First-principles data

formula; symmetry; functional; result
ScTi2Pd2In3; Amm2; r2SCAN; "occupation n_5s per In atom 1.1; centre of gravity of the occupied In 5s states with respect to the Fermi energy -5.90 eV; occupation n_5p per In atom 2.4; centre of gravity of the occupied In 5p states with respect to the Fermi energy -2.89 eV"
Ca₂Ni₃P₄Zn; #115; r2SCAN; "occupation n_3d per Ni atom 8.9; centre of gravity of the occupied Ni 3d states with respect to the Fermi energy -2.40 eV; occupation n_3d per Zn atom 10; centre of gravity of the occupied Zn 3d states with respect to the Fermi energy -8.05 eV; occupation n_3p per P atom 4.2; centre of gravity of the occupied P 3p states with respect to the Fermi energy -4.29 eV"
Sc2AgS; Cmcm; r2SCAN; "occupation n_3d per Sc atom 1.9; centre of gravity of the occupied Sc 3d states with respect to the Fermi energy -2.48 eV; occupation n_4d per Ag atom 9.7; centre of gravity of the occupied Ag 4d states with respect to the Fermi energy -5.64 eV; occupation n_3p per S atom 4.8; centre of gravity of the occupied S 3p states with respect to the Fermi energy -5.38 eV"
CoFeHfSc; #99; r2SCAN; "occupation n_3d per Co atom 7.9; centre of gravity of the occupied Co 3d states with respect to the Fermi energy -2.02 eV"
Th2Ni17-type Fe₁₇Yb₂; -; r2SCAN; "occupation n_5d per Yb atom 2.5; centre of gravity of the occupied Yb 5d states with respect to the Fermi energy -2.63 eV; occupation n_4f per Yb atom 13.6; centre of gravity of the occupied Yb 4f states with respect to the Fermi energy -0.71 eV; occupation n_3d per Fe atom 6.7; centre of gravity of the occupied Fe 3d states with respect to the Fermi energy -2.48 eV"
AgCaCl₆Mo; #163; r2SCAN+U+rVV10; "occupation n_4d per Ag atom 9.9; Ag 4d-band center vs. VBM (occupied states) -1.60 eV; occupation n_4d per Mo atom 4.5; Mo 4d-band center vs. VBM (occupied states) -2.89 eV; occupation n_3p per Cl atom 5.6; Cl 3p-band center vs. VBM (occupied states) -2.70 eV"
CeCu₂S₅Sr₂; #12; r2SCAN; "occupation n_5d per Ce atom 2.2; occupation n_4f per Ce atom 1.0; Ce 4f-band center vs. VBM (occupied states) -1.26 eV; occupation n_3d per Cu atom 9.7; Cu 3d-band center vs. VBM (occupied states) -2.04 eV; occupation n_3p per S atom 5.0"
K₂O₂₁Pb₄Si₈; #2; r2SCAN; "occupation n_3p per Si atom 0.9; Si 3p-band center vs. VBM (occupied states) -5.13 eV; occupation n_2p per O atom 5.1; O 2p-band center vs. VBM (occupied states) -3.23 eV"
ScCrAsO6; P42nm; r2SCAN+U; "occupation n_3d per Sc atom 1.1; Sc 3d-band center vs. VBM (occupied states) -3.48 eV; occupation n_3d per Cr atom 3.9; Cr 3d-band center vs. VBM (occupied states) -3.14 eV; occupation n_4s per As atom 0.6; As 4s-band center vs. VBM (occupied states) -9.91 eV"
FeGaMn₄; #12; r2SCAN; "occupation n_3d per Mn atom 5.7; centre of gravity of the occupied Mn 3d states with respect to the Fermi energy -2.86 eV; occupation n_3d per Fe atom 6.9; centre of gravity of the occupied Fe 3d states with respect to the Fermi energy -1.62 eV; occupation n_4s per Ga atom 1.3; centre of gravity of the occupied Ga 4s states with respect to the Fermi energy -7.26 eV"
CdSeO₄·H₂O; #14; r2SCAN; "occupation n_4d per Cd atom 10; Cd 4d-band center vs. VBM (occupied states) -5.75 eV; occupation n_1s per H atom 0.4; H 1s-band center vs. VBM (occupied states) -6.72 eV; occupation n_4p per Se atom 1.4; Se 4p-band center vs. VBM (occupied states) -5.13 eV"
C5H13N3O5; P21; r2SCAN+rVV10; "occupation n_2p per C atom 2.7; C 2p-band center vs. VBM (occupied states) -4.69 eV; occupation n_1s per H atom 0.6; H 1s-band center vs. VBM (occupied states) -5.62 eV; occupation n_2p per O atom 4.6; O 2p-band center vs. VBM (occupied states) -2.76 eV"
PtBe; Pm-3m; r2SCAN; "occupation n_5d per Pt atom 8.9; centre of gravity of the occupied Pt 5d states with respect to the Fermi energy -4.84 eV"
C₁₂H₁₁Cl₂N₅O₂; #2; r2SCAN+rVV10; "occupation n_2p per C atom 2.6; C 2p-band center vs. VBM (occupied states) -5.21 eV; occupation n_1s per H atom 0.7; H 1s-band center vs. VBM (occupied states) -5.83 eV; occupation n_2p per O atom 4.4; O 2p-band center vs. VBM (occupied states) -3.98 eV"
Ac5Np2O12; P1; r2SCAN+U; "occupation n_5f per Np atom 3.7; Np 5f-band center vs. VBM (occupied states) -1.45 eV; occupation n_2p per O atom 4.7; O 2p-band center vs. VBM (occupied states) -2.86 eV"
C₁₁H₈Br₃HgN₃O; #12; r2SCAN+rVV10; "occupation n_2p per N atom 3.4; N 2p-band center vs. VBM (occupied states) -5.09 eV; occupation n_1s per H atom 0.6; H 1s-band center vs. VBM (occupied states) -6.25 eV; occupation n_4p per Br atom 5.4; Br 4p-band center vs. VBM (occupied states) -2.39 eV"
Ag₃Ga₄InSr₂; #115; r2SCAN; "occupation n_4s per Ga atom 1.4; centre of gravity of the occupied Ga 4s states with respect to the Fermi energy -6.12 eV; occupation n_4p per Ga atom 2.5; centre of gravity of the occupied Ga 4p states with respect to the Fermi energy -2.41 eV"
GaLuO₆Te; #149; r2SCAN; "occupation n_4p per Ga atom 0.7; Ga 4p-band center vs. VBM (occupied states) -3.45 eV; occupation n_5s per Te atom 0.7; Te 5s-band center vs. VBM (occupied states) -8.95 eV; occupation n_5p per Te atom 1.2; Te 5p-band center vs. VBM (occupied states) -5.00 eV"
Ac4NiGa3O12; I4/mmm; r2SCAN+U; "occupation n_6d per Ac atom 1.0; Ac 6d-band center vs. VBM (occupied states) -3.06 eV; occupation n_5f per Ac atom 0.4; Ac 5f-band center vs. VBM (occupied states) -2.80 eV; occupation n_2p per O atom 4.8; O 2p-band center vs. VBM (occupied states) -2.62 eV"
CsSe₃SiTl; #2; r2SCAN+rVV10; "occupation n_5p per Cs atom 6.0; Cs 5p-band center vs. VBM (occupied states) -7.91 eV; occupation n_6s per Tl atom 1.9; Tl 6s-band center vs. VBM (occupied states) -4.06 eV; occupation n_6p per Tl atom 1.0; occupation n_3p per Si atom 2.3"
BiCdO₆Pu; #163; r2SCAN+U; "occupation n_6s per Bi atom 1.8; Bi 6s-band center vs. VBM (occupied states) -7.42 eV; occupation n_6p per Bi atom 1.2; Bi 6p-band center vs. VBM (occupied states) -3.68 eV; occupation n_4d per Cd atom 9.9; Cd 4d-band center vs. VBM (occupied states) -6.71 eV"
ordered PbZr₀.₂Ti₀.₈O₃; #35; r2SCAN; "occupation n_6s per Pb atom 1.8; Pb 6s-band center vs. VBM (occupied states) -5.63 eV; occupation n_6p per Pb atom 0.9; Pb 6p-band center vs. VBM (occupied states) -3.49 eV; occupation n_4d per Zr atom 1.8; Zr 4d-band center vs. VBM (occupied states) -3.70 eV"
BaF₅In; #71; r2SCAN; "occupation n_2p per F atom 5.7; F 2p-band center vs. VBM (occupied states) -1.08 eV"
Y8PtSe4S3; R-3m; r2SCAN; "occupation n_4d per Y atom 2.1; occupation n_5d per Pt atom 8.9; centre of gravity of the occupied Pt 5d states with respect to the Fermi energy -3.90 eV; occupation n_4p per Se atom 4.7; centre of gravity of the occupied Se 4p states with respect to the Fermi energy -4.84 eV; occupation n_3p per S atom 4.7"